Computed values

With r2SCAN, we obtain for a neutral Mo antisite on the Ta site in MoNbTaP3 [No. 8] (36-atom supercell, referenced to the pure elements) an energy of formation of 0.68 eV.